DFT results

With HSE, we obtain for an O vacancy with added H and OH near the interface of SiO2 on the polar faces of 4H-SiC (0.9 Å into the amorphous SiO2 from interface 1, the Si face, (0001), of 4H-SiC against SiO2) (remark: one site in one model) a total spin magnetic moment (q = +1) of 1 μ_B and a largest Hirshfeld atomic magnetic moment, on C, in charge state +1 of 0.65 μ_B.